DFT results

## the reaction CCHCHCC* → CHCC* + CHC* on Mo(110)
r2SCAN+rVV10//rev-vdW-DF2 results
remark: the same calculation in rev-vdW-DF2 missed its lab check
barrier height from the adsorbed reactant to the transition state: 1.03 eV

## the reaction Ta(CH3CH(CH2)CH3)(CH3)3Cl* → Ta(CH3)3Cl* + CH3CH(CH2)CH3* on Al-terminated Al3Ta(110)
RPBE//rev-vdW-DF2 results
barrier height from the adsorbed reactant to the transition state: 0.40 eV

## MoCl5(ads) → MoCl4(ads) + Cl(ads) on Mo3Si(110) (Si termination, I precoverage 5.2 nm⁻²), periodic surface cell of 1.35 square nanometres
optB88-vdW//rev-vdW-DF2 results
remark: the same calculation in rev-vdW-DF2 missed its lab check on clean surfaces' barriers; an adsorbed state may be short-lived
barrier height from the adsorbed reactant to the transition state: 0.38 eV

## the reaction Ti(C6H6)2* → Ti(cyclo[CCHCHCHCHCH])(C6H6)* + H* on Si-terminated TiSi(210) (axes b < c < a)
rev-vdW-DF2 results
remark: this method missed its lab check
barrier height from the adsorbed reactant to the transition state: 0.26 eV
apparent activation energy relative to the gas-phase reactant: -0.77 eV